{"formula": "B2ErNi2", "sg": "C2/c, no. 15", "xc": "r2SCAN", "shear modulus of elasticity [GPa]": 74.4, "modulus of elasticity in tension [GPa]": 196, "Poisson ratio": 0.32, "theoretical density [g/cm³]": 8.65, "bulk modulus (K) [GPa]": 175, "universal anisotropy factor A_U": 0.92}
{"formula": "beta-germanium nitride", "sg": "P63/m, no. 176", "xc": "r2SCAN", "shear modulus of elasticity [GPa]": 87.9, "modulus of elasticity in tension [GPa]": 230, "Poisson ratio": 0.31, "theoretical density [g/cm³]": 5.27, "bulk modulus (K) [GPa]": 199, "universal anisotropy factor A_U": 0.51, "lab value": "bulk modulus 218 GPa (β); Ge3N4 (phase not stated): density 5.2 g/cm³; Ge3N4 (γ, spinel, Fd-3m): shear modulus 141 GPa (nanoindentation)"}
{"formula": "CaMgSn", "sg": "P21/m, no. 11", "xc": "r2SCAN", "shear modulus of elasticity [GPa]": 36.1, "modulus of elasticity in tension [GPa]": 85.2, "Poisson ratio": 0.18, "theoretical density [g/cm³]": 3.77, "bulk modulus (K) [GPa]": 44.2, "universal anisotropy factor A_U": 0.02}
{"formula": "Sc4PdAg2Ga", "sg": "R-3m", "xc": "r2SCAN", "shear modulus of elasticity [GPa]": 36.1, "modulus of elasticity in tension [GPa]": 96.1, "Poisson ratio": 0.33, "theoretical density [g/cm³]": 6.21, "bulk modulus (K) [GPa]": 95.8, "universal anisotropy factor A_U": 0.85}
{"formula": "AlZn3Zr2", "sg": "Pmm2, no. 25", "xc": "r2SCAN", "shear modulus of elasticity [GPa]": 83.9, "modulus of elasticity in tension [GPa]": 203, "Poisson ratio": 0.21, "theoretical density [g/cm³]": 6.52, "bulk modulus (K) [GPa]": 116, "universal anisotropy factor A_U": 0.21}
{"formula": "Al5CuTi6", "sg": "Cmmm, no. 65", "xc": "r2SCAN", "shear modulus of elasticity [GPa]": 74.5, "modulus of elasticity in tension [GPa]": 184, "Poisson ratio": 0.24, "theoretical density [g/cm³]": 4.22, "bulk modulus (K) [GPa]": 117, "universal anisotropy factor A_U": 1.4}
{"formula": "CuPd6Sn", "sg": "P4/mmm, no. 123", "xc": "r2SCAN", "shear modulus of elasticity [GPa]": 38.4, "modulus of elasticity in tension [GPa]": 107, "Poisson ratio": 0.40, "theoretical density [g/cm³]": 11.3, "bulk modulus (K) [GPa]": 171, "universal anisotropy factor A_U": 3.2}
{"formula": "Cu2O2Tl", "sg": "Imma, no. 74", "xc": "r2SCAN", "shear modulus of elasticity [GPa]": 11.7, "modulus of elasticity in tension [GPa]": 32.9, "Poisson ratio": 0.41, "theoretical density [g/cm³]": 8.04, "bulk modulus (K) [GPa]": 59.7, "universal anisotropy factor A_U": 8.0}
{"formula": "Ir3Zr7", "sg": "P63mc, no. 186", "xc": "r2SCAN", "shear modulus of elasticity [GPa]": 36.8, "modulus of elasticity in tension [GPa]": 100, "Poisson ratio": 0.36, "theoretical density [g/cm³]": 9.52, "bulk modulus (K) [GPa]": 123, "universal anisotropy factor A_U": 0.12}
{"formula": "BaS", "sg": "Pm-3m", "xc": "r2SCAN+rVV10", "shear modulus of elasticity [GPa]": 26.8, "modulus of elasticity in tension [GPa]": 68.7, "Poisson ratio": 0.28, "theoretical density [g/cm³]": 5.08, "bulk modulus (K) [GPa]": 52.2, "universal anisotropy factor A_U": 2.5, "lab value": "bulk modulus 21.4 GPa (8-coordinate, high-pressure phase); BaS (cubic, Fm-3m): density 4.25 g/cm³ (298 K)"}
{"formula": "Au4V", "sg": "I4/m, no. 87", "xc": "r2SCAN", "shear modulus of elasticity [GPa]": 39.3, "modulus of elasticity in tension [GPa]": 108, "Poisson ratio": 0.38, "theoretical density [g/cm³]": 16.4, "bulk modulus (K) [GPa]": 146, "universal anisotropy factor A_U": 0.87}
{"formula": "CaSn4Te5", "sg": "Immm, no. 71", "xc": "r2SCAN+rVV10", "shear modulus of elasticity [GPa]": 28.4, "modulus of elasticity in tension [GPa]": 70.7, "Poisson ratio": 0.24, "theoretical density [g/cm³]": 6.00, "bulk modulus (K) [GPa]": 45.9, "universal anisotropy factor A_U": 2.5}
{"formula": "La3N6Ti2", "sg": "I4/mmm, no. 139", "xc": "r2SCAN", "shear modulus of elasticity [GPa]": 77.8, "modulus of elasticity in tension [GPa]": 201, "Poisson ratio": 0.29, "theoretical density [g/cm³]": 6.19, "bulk modulus (K) [GPa]": 163, "universal anisotropy factor A_U": 0.05}
{"formula": "La2Ni2O5", "sg": "C2/c, no. 15", "xc": "r2SCAN+U", "shear modulus of elasticity [GPa]": 41.2, "modulus of elasticity in tension [GPa]": 112, "Poisson ratio": 0.36, "theoretical density [g/cm³]": 6.88, "bulk modulus (K) [GPa]": 131, "universal anisotropy factor A_U": 4.0}
{"formula": "O4SeSiSm2", "sg": "Pbcm, no. 57", "xc": "r2SCAN", "shear modulus of elasticity [GPa]": 63.0, "modulus of elasticity in tension [GPa]": 160, "Poisson ratio": 0.27, "theoretical density [g/cm³]": 6.60, "bulk modulus (K) [GPa]": 115, "universal anisotropy factor A_U": 0.09, "lab value": "density 6.595 g/cm³ (orthorhombic, calculated from X-ray cell)"}
{"formula": "In2MgTi", "sg": "P4/mmm, no. 123", "xc": "r2SCAN", "shear modulus of elasticity [GPa]": 51.1, "modulus of elasticity in tension [GPa]": 124, "Poisson ratio": 0.21, "theoretical density [g/cm³]": 6.18, "bulk modulus (K) [GPa]": 71.8, "universal anisotropy factor A_U": 0.20}
{"formula": "CoGa4Rh5", "sg": "P4/mmm, no. 123", "xc": "r2SCAN", "shear modulus of elasticity [GPa]": 88.1, "modulus of elasticity in tension [GPa]": 232, "Poisson ratio": 0.32, "theoretical density [g/cm³]": 10.6, "bulk modulus (K) [GPa]": 211, "universal anisotropy factor A_U": 0.06}
{"formula": "GaIn4Sn2", "sg": "R-3m, no. 166", "xc": "r2SCAN", "shear modulus of elasticity [GPa]": 9.5, "modulus of elasticity in tension [GPa]": 26.5, "Poisson ratio": 0.40, "theoretical density [g/cm³]": 6.66, "bulk modulus (K) [GPa]": 43.6, "universal anisotropy factor A_U": 4.1}
{"formula": "Sc5Ni", "sg": "C2/m", "xc": "r2SCAN", "shear modulus of elasticity [GPa]": 36.1, "modulus of elasticity in tension [GPa]": 91.0, "Poisson ratio": 0.26, "theoretical density [g/cm³]": 3.60, "bulk modulus (K) [GPa]": 63.1, "universal anisotropy factor A_U": 0.32}
{"formula": "Br2Ca6ClN3", "sg": "P-3m1, no. 164", "xc": "r2SCAN", "shear modulus of elasticity [GPa]": 41.3, "modulus of elasticity in tension [GPa]": 102, "Poisson ratio": 0.23, "theoretical density [g/cm³]": 3.33, "bulk modulus (K) [GPa]": 61.9, "universal anisotropy factor A_U": 0.19}
{"formula": "AgBiS4Sb", "sg": "Imma, no. 74", "xc": "r2SCAN+rVV10", "shear modulus of elasticity [GPa]": 14.5, "modulus of elasticity in tension [GPa]": 40.5, "Poisson ratio": 0.39, "theoretical density [g/cm³]": 5.46, "bulk modulus (K) [GPa]": 62.8, "universal anisotropy factor A_U": 0.70}
{"formula": "AlSiZr", "sg": "Cmcm, no. 63", "xc": "r2SCAN", "shear modulus of elasticity [GPa]": 72.7, "modulus of elasticity in tension [GPa]": 184, "Poisson ratio": 0.27, "theoretical density [g/cm³]": 4.79, "bulk modulus (K) [GPa]": 132, "universal anisotropy factor A_U": 0.48}
{"formula": "B5Ir6Y", "sg": "C2/m, no. 12", "xc": "r2SCAN", "shear modulus of elasticity [GPa]": 98.0, "modulus of elasticity in tension [GPa]": 259, "Poisson ratio": 0.32, "theoretical density [g/cm³]": 14, "bulk modulus (K) [GPa]": 239, "universal anisotropy factor A_U": 1.2}
{"formula": "HfPtZn", "sg": "Cmcm, no. 63", "xc": "r2SCAN", "shear modulus of elasticity [GPa]": 59.8, "modulus of elasticity in tension [GPa]": 161, "Poisson ratio": 0.34, "theoretical density [g/cm³]": 14.3, "bulk modulus (K) [GPa]": 172, "universal anisotropy factor A_U": 0.76}
{"formula": "OsSbTe", "sg": "P21/c, no. 14", "xc": "r2SCAN", "shear modulus of elasticity [GPa]": 89.9, "modulus of elasticity in tension [GPa]": 220, "Poisson ratio": 0.22, "theoretical density [g/cm³]": 10.8, "bulk modulus (K) [GPa]": 131, "universal anisotropy factor A_U": 0.36, "lab value": "density 10.96 g/cm³ (arsenopyrite type, 298 K, X-ray density)"}
{"formula": "BaNiPu2S4", "sg": "Cmcm, no. 63", "xc": "r2SCAN", "shear modulus of elasticity [GPa]": 37.5, "modulus of elasticity in tension [GPa]": 95.1, "Poisson ratio": 0.27, "theoretical density [g/cm³]": 7.28, "bulk modulus (K) [GPa]": 67.9, "universal anisotropy factor A_U": 0.25}
{"formula": "BiInSn4", "sg": "C2/m, no. 12", "xc": "r2SCAN", "shear modulus of elasticity [GPa]": 6.8, "modulus of elasticity in tension [GPa]": 19.1, "Poisson ratio": 0.41, "theoretical density [g/cm³]": 7.79, "bulk modulus (K) [GPa]": 27.6, "universal anisotropy factor A_U": 6.2}
{"formula": "Ni4RhZr", "sg": "F-43m, no. 216", "xc": "r2SCAN", "shear modulus of elasticity [GPa]": 104, "modulus of elasticity in tension [GPa]": 267, "Poisson ratio": 0.29, "theoretical density [g/cm³]": 9.42, "bulk modulus (K) [GPa]": 209, "universal anisotropy factor A_U": 0.01}
{"formula": "AuPt5Zn4", "sg": "P4/mmm, no. 123", "xc": "r2SCAN", "shear modulus of elasticity [GPa]": 59.3, "modulus of elasticity in tension [GPa]": 162, "Poisson ratio": 0.36, "theoretical density [g/cm³]": 16.3, "bulk modulus (K) [GPa]": 198, "universal anisotropy factor A_U": 1.0}
{"formula": "molybdenum dioxide", "sg": "R3m, no. 160", "xc": "r2SCAN+U+rVV10", "shear modulus of elasticity [GPa]": 62.8, "modulus of elasticity in tension [GPa]": 159, "Poisson ratio": 0.26, "theoretical density [g/cm³]": 6.33, "bulk modulus (K) [GPa]": 54.8, "universal anisotropy factor A_U": 13, "lab value": "MoO2 (rutile-type): density 6.47 g/cm³"}
{"formula": "MgO16P4Sn2Sr2Zn2", "sg": "P1, no. 1", "xc": "r2SCAN", "shear modulus of elasticity [GPa]": 27.1, "modulus of elasticity in tension [GPa]": 68.2, "Poisson ratio": 0.26, "theoretical density [g/cm³]": 4.02, "bulk modulus (K) [GPa]": 46.2, "universal anisotropy factor A_U": 0.41}
{"formula": "In5Sr6Zn", "sg": "Cmmm, no. 65", "xc": "r2SCAN", "shear modulus of elasticity [GPa]": 19.1, "modulus of elasticity in tension [GPa]": 47.4, "Poisson ratio": 0.24, "theoretical density [g/cm³]": 4.91, "bulk modulus (K) [GPa]": 30.4, "universal anisotropy factor A_U": 1.9}